Simulation summary

BaLa$_{2}$MgO$_{5}$ (space group #71) by r2SCAN shifted to the HSE06 gap -> n (E ∥ a, λ = 589 nm) 2.03, refractive index for 589 nm light polarised parallel to the b-axis 2.02, refractive index at 589 nm for light polarized along c 2.04
Mn$_{7}$V$_{5}$O$_{16}$ (space group #14) by r2SCAN+U shifted to the HSE06 gap -> refractive index for 589 nm light polarised parallel to the b-axis 2.40, principal refractive index at 589 nm (20° from a) 2.69, RI at 589 nm (53° from the c axis) 2.68
AgCuCrF$_{6}$ (space group #15) by r2SCAN+U shifted to the HSE06 gap -> RI at 589 nm (44° from the c axis) 1.57, refractive index for 589 nm light polarised parallel to the b-axis 1.66, principal refractive index at 589 nm (45° from a) 1.68
LiYSc4S8 (space group R3m) by r2SCAN shifted to the HSE06 gap -> index of refraction at 589 nm for light polarized perpendicular to the c-axis 2.55, refractive index at 589 nm for light polarized along c 2.52
monoclinic UBr2Cl2 (space group #12) by r2SCAN+rVV10 shifted to the HSE06 gap -> RI at 589 nm (44° from the c axis) 1.88, refractive index for 589 nm light polarised parallel to the b-axis 1.92, principal refractive index at 589 nm (41° from a) 2.05
C$_{13}$H$_{9}$FO$_{3}$ (space group #2) by r2SCAN+rVV10 shifted to the HSE06 gap -> RI at 589 nm (49° from the c axis) 1.63, real part of the refractive index at 589 nm with the electric field 28° off the b axis 1.82, principal refractive index at 589 nm (48° from a) 2.06
Tl2OsBr4F2 (space group C2/m) by r2SCAN+rVV10 shifted to the HSE06 gap -> RI at 589 nm (48° from the c axis) 2.19, refractive index for 589 nm light polarised parallel to the b-axis 2.47, principal refractive index at 589 nm (38° from a) 2.66
KAuGeS3 (space group P21/c) by r2SCAN+rVV10 shifted to the HSE06 gap -> refractive index at 589 nm for light polarized along c 2.35, refractive index for 589 nm light polarised parallel to the b-axis 2.37, refractive index along a* (λ = 589 nm) 2.62
C$_{5}$H$_{6}$N$_{6}$ (space group #13) by r2SCAN+rVV10 shifted to the HSE06 gap -> refractive index for 589 nm light polarised parallel to the b-axis 1.62, refractive index at 589 nm for light polarized almost perpendicular to the bc plane 1.76, RI at 589 nm (9° from the c axis) 1.77
Ba$_{3}$Mg$_{2}$Cu$_{2}$Sb$_{4}$ (space group #164) by r2SCAN+rVV10 shifted to the HSE06 gap -> index of refraction at 589 nm for light polarized perpendicular to the c-axis 4.41, refractive index at 589 nm for light polarized along c 4.23
LaP5O14 (space group P21/c) by r2SCAN shifted to the HSE06 gap -> RI at 589 nm (36° from the c axis) 1.60, principal refractive index at 589 nm (36° from a) 1.60, refractive index for 589 nm light polarised parallel to the b-axis 1.62
MgNiSnO$_{4}$ (space group #74) by r2SCAN+U shifted to the HSE06 gap -> n (E ∥ a, λ = 589 nm) 1.88, refractive index for 589 nm light polarised parallel to the b-axis 1.91, refractive index at 589 nm for light polarized along c 1.91
Li$_{2}$RaGeS$_{4}$ (space group #121) by r2SCAN shifted to the HSE06 gap -> index of refraction at 589 nm for light polarized perpendicular to the c-axis 2.19, refractive index at 589 nm for light polarized along c 2.18
K$_{4}$Na$_{2}$TeO$_{6}$ (space group #14) by r2SCAN shifted to the HSE06 gap -> refractive index approximately perpendicular to (001) at a wavelength of 589 nm 1.70, refractive index for 589 nm light polarised parallel to the b-axis 1.71, principal refractive index at 589 nm (4° from a) 1.72
CsGa2H3P2O10 (space group P21/c) by r2SCAN shifted to the HSE06 gap -> principal refractive index at 589 nm (29° from a) 1.61, RI at 589 nm (25° from the c axis) 1.62, refractive index for 589 nm light polarised parallel to the b-axis 1.63
Bi$_{2}$Sn$_{2}$Te$_{5}$ (space group #164) by r2SCAN+rVV10 shifted to the HSE06 gap -> index of refraction at 589 nm for light polarized perpendicular to the c-axis 4.69, refractive index at 589 nm for light polarized along c 5.21